Crystal & Symmetry & Method & Result \\
\hline
PdRhTe$_{6}$ & R$\bar{3}$ & r²SCAN+rVV10 & main component V$_{zz}$ of the EFG tensor at Pd -1.90 ×10²¹ V/m²; EFG asymmetry (Pd) 0.00; magnitude of the Pd quadrupole coupling constant 30.3 MHz; Pd NQR frequency ν$_{NQR}$ (highest line) 9.10 MHz; main component V$_{zz}$ of the EFG tensor at Rh -2.45 ×10²¹ V/m²; EFG asymmetry (Rh) 0.00 \\
KCaAcBr$_{6}$ & P$\bar{3}$1c & r²SCAN+rVV10 & main component V$_{zz}$ of the EFG tensor at K 0.35 ×10²¹ V/m²; EFG asymmetry (K) 0.00; magnitude of the K quadrupole coupling constant 0.515 MHz; K NQR frequency ν$_{NQR}$ (highest line) 0.258 MHz; main component V$_{zz}$ of the EFG tensor at Ca 0.067 ×10²¹ V/m²; EFG asymmetry (Ca) 0.00 \\